DFT results

* GaSr2GeP [P21/m, #11]: derived from HSE06, and from the study of doping limits (r2SCAN, against HSE06's band edges) energy difference between the n-type and p-type doping limits 1.32 eV